Computed values

- CoSn (P6$_{3}$/mmc, #194): GGA-PBEsol enthalpy of formation -0.1 eV atom⁻¹; vs lab value: CoSn (P6/mmm): formation enthalpy = -7 kcal/mol, or -0.152 eV/atom (298 K)
- MgS$_{2}$ (R$\bar{3}$m, #166), (11$\bar{2}$0) facet, 7.9 Å film: PET-OMAD-S (machine-learned potential) E$_{surf}$ 0.6 J m-2
- MgHg$_{4}$Se$_{5}$ (I$\bar{4}$m2, #119), (100) facet, 8.7 Å film: N12-SX conduction band minimum below the vacuum level 4.3 eV
- SrMgAgZn (R3m, #160), (11$\bar{2}$0) facet, 4.7 Å film: BEEF-vdW work function φ 3.3 eV
- Ir$_{2}$CuZn (P4mm, #99), (110) facet, 3.8 Å film: BEEF-vdW (remark: doubtful: it includes the strain energy of another functional's geometry) E$_{surf}$ 2.1 J m-2
- YMnAu$_{4}$, slab cut parallel to the (110) plane, about 8 Å thick: HSE magnetic moment per atom 0.8 μB/atom
- Pt$_{7}$Ag$_{6}$ (R$\bar{3}$m, #166): PET-OMat-S (machine-learned potential) (remark: without LO-TO splitting) highest-frequency Γ mode without LO–TO splitting 228 cm-1
- UPb$_{2}$TeO$_{8}$ (P2$_{1}$/c, #14), (001) facet, 4.0 Å film: HISS (remark: doubtful: it includes the strain energy of another functional's geometry) E$_{surf}$ 0.6 J m-2